formula & symmetry & case & theory & remark & calculated bandgap [eV] & measured \\
\hline
Sc5InN6 & P4/mmm & - & HSEsol & - & 1.09 & - \\
Sn2PtSe5S & Cm & - & HSEsol & - & 1.12 & - \\
Lu$_3$CuSiSe$_7$ & P6$_3$ & - & PBEsol & - & 1.49 & - \\
C4H5N3O2 & P1 & - & HSE06+D3(BJ) & - & 3.51 & - \\
orthorhombic PdSi & - & P = 4.5 GPa & HSE06 & - & 0.00 & PdSi (B31, Pnma) at ambient pressure: band gap 0 eV (a metal, no gap) \\
Sn4AtI7 & Cm & - & LDA & - & 1.43 & - \\
Co$_5$Si$_3$ & Cmmm & in the unit cell of Co$_5$Ge$_3$ & r2SCAN & - & 0.00 & - \\
Ti$_2$NbAl$_5$ & I4/mmm & under +2.25% shear between [100] and [001] & BEEF-vdW & - & 0.00 & - \\
Ru3PtAl4 & R-3m & - & HSE06 & - & 0.00 & - \\
BaSrRhH5 & Imm2 & -2.4% uniaxial strain along [100] & HSE06 & doubtful: the k-points may have missed a band edge, or a crossing of bands & 1.03 & - \\
Zr$_2$C & P$\bar{3}$m1 & - & MN12-SX & - & 0.00 & - \\
ZrCo$_6$P$_4$ & P$\bar{6}$m2 & - & WC & - & 0.00 & - \\
MgHg2S3 & P-3m1 & - & PBEsol & - & 0.00 & - \\
VFe$_5$S$_8$ & Pm & P = 10 GPa & mBEEF & - & 0.00 & - \\
L21 TaCo$_2$Al & - & (110) biaxial strain, ε = +2% & OFR2 & - & 0.00 & - \\
Co$_6$Sn$_5$Al & Cmmm & nonmagnetic calculation & r2SCAN & - & 0.00 & - \\
Ag$_{15}$P$_4$S$_{16}$Cl$_3$ & I$\bar{4}$3d & (110) biaxial strain, ε = -3% & r2SCAN & doubtful: the cells may differ in a second way, such as a distortion that only some of them made, so their differences needn't come from the stated change & 1.76 & - \\
HfMn$_2$Al$_5$ & I4/mmm & - & SOGGA11 & - & 0.00 & - \\
Sb$_4$Te$_3$ & R$\bar{3}$m & (0001) biaxial strain, ε = -0.75% & r2SCAN+D3(BJ) & - & 0.00 & - \\
GaAl$_5$As$_4$Sb$_2$ & P3m1 & under +5.4% shear between [0001] and [1$\bar{1}$00] & r2SCAN & - & 0.20 & - \\
KAsSe$_3$ & Immm & - & mBEEF & - & 0.72 & - \\
C$_4$H$_9$PO$_4$Se & Pc & - & HSE06+D3 & - & 4.99 & - \\
NbOBr$_2$ & C2/m & - & PBEsol+DMFT & - & 0.63 & - \\
Ru6Zn5P & Immm & - & HISS & - & 0.00 & - \\